Simulation summary

Calculations on WMoS2Se2 (P3m1) with PBE+D3(BJ) yield an average volume per atom of 19 Å³/atom.
With DFT (PBE), we obtain for MgZn2O3 (Cmc21) (+2% (010) biaxial strain) an average volume per atom of 13 Å³/atom.